Simulation summary

r2SCAN+rVV10 run on amorphous Hf2Si2O5N2, reaction Hf-O + NH3 → Hf-NH2 + H-O of one molecule with one Hf-O bond, at one 2.03 Å bond picked as typical, with the attacked Hf bonded to 5 O and 1 N, and the leaving O to 1 Si and 2 Hf at angles of 84° and 131° to the bond, with the molecule beside it, before it reacts (remark: a learned potential made the glass; other bonds change too) finished: distance between the attacked Hf and the leaving O = 2.06 Å, separation between the Hf under attack and the incoming molecule's N = 3.16 Å, d(N_molecule–H_transferred) = 1.02 Å, d(O_leaving–H_transferred) = 1.87 Å